Simulation summary

compound  symmetry  case  method  remark  result
RaAgSF  P4/nmm  -  r²SCAN  -  elastic constant C33 70.29 GPa; elastic constant C44 31.27 GPa; Poisson's ratio (Hill average) 0.309; longitudinal speed of sound in a polycrystal 3.515 km/s; transverse speed of sound in a polycrystal 1.849 km/s; elastic Debye temperature 218.4 K
Co₃Ni₃Sn₂ intermetallic  Pm  -  HSE06  -  calculated band gap 0.00 eV
Au5LaS4  P-1  -  r²SCAN  -  density 8.859 g/cm³; mean distance to the nearest neighbour 2.375 Å; lattice constant a 4.513 Å; lattice constant b 7.099 Å; lattice constant c 7.598 Å; mean distance from the La site to its 6 nearest neighbours 2.955 Å
Hg₃HfSe₂Br₆  P2₁/c  [100], [010] shear strain component = +2.25%  r²SCAN50  -  calculated smallest direct gap 5.705 eV
YPd5Se  P4/mmm  +3% uniaxial strain along [001]  r²SCAN  doubtful: the k-mesh, or the interpolation on it, may be too coarse  density of states within about 0.2 eV of the Fermi level 0.476 states/eV per atom
LaSc₃O₆ (lanthanum scandium oxide)  R-3  -  r²SCAN0  -  calculated smallest direct gap 6.908 eV; median energy of the optical transitions 10.84 eV
Sc₂IrCoGa₄ intermetallic  Amm2  -  MACE-MPA-0 (machine-learned potential)  -  energy of formation -0.65 eV per atom
Ca₂CuGa₃Al₄ intermetallic  P-4m2  -  HSE06  -  density of states within about 0.2 eV of the Fermi level 0.183 states/eV per atom; shear modulus (Hill average) 41.68 GPa; Young's modulus (Hill average) 103.2 GPa; elastic constant C11 116.2 GPa; elastic constant C12 40.77 GPa; elastic constant C13 31.31 GPa